DFT results

| formula | system | functional | remark | coating-induced work function change [eV] |
|---|---|---|---|---|
| clean Cu(100) | ordered monolayer of the thiol C12H26S (R-SH → RS* + ½ H2, R = dodecyl), coverage 3.94 molecules nm⁻², 1 per surface cell | rev-vdW-DF2 | this kind of calculation missed its lab check; without the metal adatoms that real thiolates bind; such changes were mostly too negative | -1.50 |